Compound & Space group & System & Functional & Remark & Result \\
\hline
ZnBeSi2N4 & I-4 & O on N's site & hybrid DFT (HSE06) & further charges may be stable & E(+1/-1) - E$_{VBM}$ 4.62 eV; E$_{CBM}$ - E(+1/-1) 0.17 eV \\
ZrO2 & Pca21 & O vacancy, site 4a at 0.13 0.43 0.36 & r²SCAN with HSE06 band edges & further charges may be stable & E(+2/+1) - E$_{VBM}$ 3.60 eV; E$_{CBM}$ - E(+2/+1) 1.90 eV; E(+1/0) - E$_{VBM}$ 4.05 eV; E$_{CBM}$ - E(+1/0) 1.44 eV; E(0/-1) - E$_{VBM}$ 4.87 eV; E$_{CBM}$ - E(0/-1) 0.63 eV \\
Sm$_{2}$CoScO$_{6}$ & P2$_{1}$/c & Sm vacancy (V$_{Sm}$) & hybrid DFT (HSE06) & 4f levels left out & E(-2/-3) - E$_{VBM}$ 1.45 eV; E$_{CBM}$ - E(-2/-3) 2.85 eV \\
tungsten sulfoselenide (WSeS) & P$\bar{6}$m2 & H interstitial defect (H$_{i}$) & hybrid DFT (HSE06) & - & E(+1/0) - E$_{VBM}$ 1.12 eV; E$_{CBM}$ - E(+1/0) 0.05 eV \\